Calculated properties

At the DFT (r2SCAN) level, monoclinic Mn2SiN3 [Cc] shows a magnetic moment per atom of 0.00 μB per atom.
At the a learned potential (on structures that it relaxed and DFT didn't) level, orthorhombic Li2GeO3 [Cmc21] (ion: Li, by: vacancy, directions: 1) shows a vacancy-mediated Li migration barrier (MLIP) of 0.30 eV.
At the DFT (r2SCAN) level, MnTcO4 [Cmmm] shows a magnetic moment per atom of 0.00 μB per atom.
According to DFT (r2SCAN), orthorhombic YPtGa [Pnma] has a magnetic moment per atom of 0.00 μB per atom.
According to HSE06+D3, orthorhombic Li2CuO2 [Immm] has a computed electronic band gap of 3.55 eV.
At the DFT (r2SCAN) level, tetragonal Ca4GaGe [P4/mmm] shows a cell volume per atom of 31.8 A^3/atom.
At the DFT (r2SCAN) level, rhombohedral Rh2MnSi [R-3m] shows a largest local moment of 3.94 μ_B, a magnetization of 0.00 T, an absolute spin polarisation at the Fermi level of 0.0 % and an energy change from FM to the most stable non-FM ordering of -73 meV per magnetic atom.
At the DFT (r2SCAN) level, tetragonal W5B4 [P-4m2] shows a formation energy per atom of -0.33 eV/atom.
According to DFT (r2SCAN), HfCoCuGa [P3m1] has a computed electronic band gap of 0.00 eV.
At the DFT (r2SCAN) level, hexagonal ZrPdP [P-62m] shows a magnetic moment per atom of 0.00 μB per atom.
According to r²SCAN+U, orthorhombic Sr2CrF6 [Immm] has a formation energy per atom of -3.63 eV/atom.
According to DFT (r2SCAN), the (11-20) face of trigonal Co2Al3 [P-3m1] has a WF of 4.55 eV.